Calculated properties

r²SCAN gives Hf at the Ta position (Hf_Ta) in ordered Ta0.5Nb0.5Ru3 (I4/mmm, No. 139) (1-in-4 replacement) a substitution energy of 0.01 eV.
SevenNet-0 (machine-learned potential) predicts that a neutral O vacancy in Cs2TaOCl5 (I4mm) (36-atom cell, from the pure elements) has a formation energy of 3.80 eV.
PET-OMat-S (machine-learned potential) gives RhCo4Al5 (P4/mmm, No. 123) a volume of 12.0 Å³/atom.
SevenNet-0 (machine-learned potential) gives In3Ga5N4As4 (P3m1, No. 156) a formation energy of 0.04 eV/atom.
LDA predicts that a (001) slab of Pt4Ag (C2/m, No. 12) (6.0 Å thick film) has a density of states within about 0.2 eV of the Fermi level of 1.583 states/eV per atom.
PBEsol predicts that a neutral missing P atom (V_P) (site 2 of 3) in ordered InP0.375As0.625 (R3m, No. 160) (supercell of 48 atoms) (remark: doubtful) has a net spin moment of the cell of 0.367 μB and a largest spin moment on one atom of 0.029 μB.
optB86b-vdW predicts that SnHfNb2S8 (P2/m, No. 10) has a density of states within about 0.4 eV of the Fermi level of 0.430 states/eV per atom.
r²SCAN predicts that a (110) slab of La4As2TeS (Imma, No. 74) (15.3 Å thick film) has a density of states within about 0.2 eV of the Fermi level of 0.458 states/eV per atom.
rVV10 gives a 2D form of GeBi2S4 (R-3m, No. 166) (2-layer) a hole mass (harmonic mean over directions) of 0.516 m_e.
SevenNet-l3i5 (machine-learned potential) gives Ru5Ni3 (P3m1, No. 156) a volume of 13.2 Å³/atom.
MACE-MPA-0+D3(BJ) (machine-learned potential) gives a neutral Te vacancy (site 2 of 3) in Zn8SSeTe6 (Pmm2) (32-atom cell, from the pure elements) a formation energy of 3.14 eV.
HSE06 predicts that Bi at the Sb position (Bi_Sb) in CdSbP (C2, No. 5) (1-in-8 replacement) has a calculated widest gap near the Fermi level of 0.715 eV and a calculated gap between filled and empty levels of 0.715 eV.